Q: What does DFT (r2SCAN) give for (21-31) twin in hcp Ru doped with Zn at the boundary (substituting for Ru 0.2 Å from the boundary plane, one solute atom per 0.93 nm²) (remark: this method missed its lab check)?
A: The segregation energy from a substitutional site in bulk Ru (negative if bound) is -0.63 eV.